## Ir2U (Fd-3m)
DFT (r2SCAN) results
U atomic magnetic moment μ(U): 2.08 μ_B
Ir atomic magnetic moment μ(Ir): -0.17 μ_B

## Pb3AgLa5 (P63/mcm)
DFT (r2SCAN) results
Pb atomic magnetic moment μ(Pb): -0.06 μ_B